First-principles data

AlVBi2O6 [P4/mmm, no. 123]
functional: HSEsol
calculated bandgap energy: 0.00 eV

Ni3Co4Pt [Pmm2, no. 25], (010) plane strained biaxially by +2%, remaining dimensions unchanged
functional: HSE
calculated bandgap energy: 0.00 eV